- α-quartz SiO₂(0001) with a geminal silanol density of 9.7 nm⁻², F atom (bonded to Si of the surface) of reacted F2 (split into FHO (with OH from the slab, with no bond to the surface) and F (on Si)), adsorbate coverage of 0.70 per nm²: r2SCAN on r2SCAN+rVV10 geometries (remark: other products may be lower) ground-state Bader charge of F -0.84 e, Bader charge of F with the core hole (hole charge included) -0.02 e, adsorbate's uptake of Bader electrons in response to core ionisation (overstates the charge transfer) 0.17
- gas-phase dissociation ZrCp(OH)3⁺ → ZrCp(OH)2 + OH⁺: ωB97M-V//ωB97X-D3(BJ) (remark: not checked against measurements) 0 K dissociation energy 9.80 eV